Calculations on VNb (P4/nmm, no. 129) with PBEsol yield a density of electronic states g(E) within roughly 0.2 eV on either side of the Fermi level of 1.496 states/eV per atom, a ⟨v$_{F}$⟩ of 3.937 10⁵ m/s, a direction-averaged ω$_{p}$ of 7.267 eV, an intraband plasma energy for polarisation parallel to the basal plane of 7.382 eV, a c-axis Drude plasma frequency of 7.030 eV and a (ρλ)_avg over directions of 4.512 10⁻¹⁶ Ω m².
With OFR2, we obtain for MoNi$_{5}$ (P$\bar{6}$2m, no. 189) a density of electronic states g(E) within roughly 0.2 eV on either side of the Fermi level of 1.156 states/eV per atom.
With PBEsol+SOC, we obtain for Co$_{8}$N (Fm$\bar{3}$m, no. 225) a density of electronic states g(E) within roughly 0.2 eV on either side of the Fermi level of 1.170 states/eV per atom, a highest spin moment of any atom of 1.888 μ_B and a magnitude of the largest atomic orbital magnetic moment of 0.099 μ_B.
Calculations on WPd2 (Immm) (+1% biaxial strain in the (001) plane) with PBEsol yield a density of electronic states g(E) within roughly 0.2 eV on either side of the Fermi level of 0.574 states/eV per atom, a ⟨v$_{F}$⟩ of 4.988 10⁵ m/s, a strain energy of 4.745 meV per atom and a half-trace of the in-plane stress tensor (compression negative) of 5.123 GPa.
Calculations on AlNb2C2 (Immm) (on the lattice of ZrNb2C2) with MS1 yield a density of electronic states g(E) within roughly 0.2 eV on either side of the Fermi level of 0.476 states/eV per atom.
With r2SCAN, we obtain for PbCdSn$_{2}$Sb$_{4}$ (I$\bar{4}$, no. 82) (under biaxial strain of +0.8% in the (001) plane) a density of electronic states g(E) within roughly 0.2 eV on either side of the Fermi level of 0.297 states/eV per atom, a strain energy of 0.424 meV per atom and a half-trace of the in-plane stress tensor (compression negative) of 0.233 GPa.
With r2SCAN+SOC, we obtain for TaNi (P4/nmm, no. 129) (under biaxial strain of -0.75% in the (001) plane) a density of electronic states g(E) within roughly 0.2 eV on either side of the Fermi level of 0.508 states/eV per atom, a ⟨v$_{F}$⟩ of 4.692 10⁵ m/s, a strain energy of 1.547 meV per atom and a half-trace of the in-plane stress tensor (compression negative) of -2.389 GPa.
With HSE06, we obtain for Ti3NiPd2Ge3 (Amm2) (+1.5% uniaxial strain along [100]) a density of electronic states g(E) within roughly 0.2 eV on either side of the Fermi level of 0.299 states/eV per atom, a strain energy of 1.401 meV per atom and a uniaxial stress (tension positive) of 2.039 GPa.
With LDA, we obtain for TiPdAuIn (F$\bar{4}$3m, no. 216) (in the TiPdCuIn lattice) a density of electronic states g(E) within roughly 0.2 eV on either side of the Fermi level of 0.518 states/eV per atom and a ⟨v$_{F}$⟩ of 4.395 10⁵ m/s.
Calculations on Heusler TiRu2Sn (Fm-3m) with LDA yield a density of electronic states g(E) within roughly 0.2 eV on either side of the Fermi level of 0.125 states/eV per atom and a ⟨v$_{F}$⟩ of 2.116 10⁵ m/s.
With HSE06+D3(BJ), we obtain for P$_{2}$Te$_{5}$ (C2/m, no. 12) a density of electronic states g(E) within roughly 0.2 eV on either side of the Fermi level of 0.060 states/eV per atom.
With r2SCAN+rVV10, we obtain for Li$_{2}$AgZn (P4/mmm, no. 123) (pressurized to 6 GPa) a density of electronic states g(E) within roughly 0.2 eV on either side of the Fermi level of 0.278 states/eV per atom.